Computed values

At the PBEsol level, an orthorhombic Pt6AuCu5(010) slab [Immm] (thickness t = 10.9 Å) shows a work function φ of 5.43 eV. According to r2SCAN, a tetragonal MnPt7Si2(100) slab [I4/mmm] (thickness t = 3.9 Å) (remark: not the ground state) has a γ_surf of 1.91 J m-2.